Computed values

ordered Ga0.2Al0.8P0.2As0.8 (Imm2), 6 GPa / HSE06 / computed E_g (direct): 2.073 eV
AlZnBO4 (I-4) / LDA / computed E_g (direct): 4.517 eV
Cd3BeS2Se2 (R3m) / OFR2 / computed E_g (direct): 1.042 eV
Mg2BaSb2 (I4/mmm) / HSE06 / computed E_g (direct): 1.260 eV
ordered Hg0.25Cd0.75Te (Pmm2) / DD-r²SCANH / computed E_g (direct): 1.209 eV [experiment: Hg0.25Cd0.75Te (alloy, F-43m): optical gap = 1.03 eV (film, electrodeposited, annealed at 300 C, optical absorption)]
AlBN2 (Pmc21) / M05 / computed E_g (direct): 7.080 eV
CdCu2SiSSe3 (Cm), +0.8% [100] uniaxial strain / PBE0 / computed E_g (direct): 2.340 eV / energy difference ΔE with respect to the unstrained lattice: 0.315 meV per atom / uniaxial stress (tension positive): 0.593 GPa
Cs2CaCd2Se4 (C2/m) / BEEF-vdW / computed E_g (direct): 1.504 eV
HgIn4As4S (R3m), on the lattice of HgIn4P4S / HSE12s / computed E_g (direct): 0.718 eV
Mg2Cd4TeSSe4 (C2/m), -2.25% biaxial strain in the (001) plane, other dimensions held / LC-ωPBE (remark: doubtful) / computed E_g (direct): 4.835 eV
Li6SbO5I (F-43m) / HSE06 / computed E_g (direct): 3.886 eV / hole conductivity effective mass (directional harmonic mean): 2.383 m0
SnCdK2S4 (I-42m), 4.5 GPa / DSH / computed E_g (direct): 4.087 eV
spinel CdIn2O4 (Fd-3m), -0.5% uniaxial strain along [001] / PBE0 / computed E_g (direct): 3.327 eV / energy difference ΔE with respect to the unstrained lattice: 0.101 meV per atom / uniaxial stress (tension positive): -0.473 GPa
Pb3SeTe2 (Immm), at the lattice parameters of Ba3SeTe2 / PBEsol / computed E_g (direct): 0.803 eV
stannous chloride (SnCl2) (C2/m), biaxial ε_∥ = -1.2%, (100) plane / TASK / computed E_g (direct): 3.589 eV [experiment: unstrained SnCl2 (Pnma): band gap = 3.9 eV]
ordered Mg0.25Cd0.75Se0.25Te0.75 (R3m) / HSE06 / computed E_g (direct): 1.631 eV